Simulation summary

| Formula | Symmetry | Theory | Result |
|---|---|---|---|
| LiYPdSn | F-43m | r2SCAN | electron band mass 0.53 m0 |
| AuAgCu₂ | P4/mmm, no. 123 | HSE06 | lowest zone-centre optic mode frequency (negative when imaginary) 95.20 cm^-1 |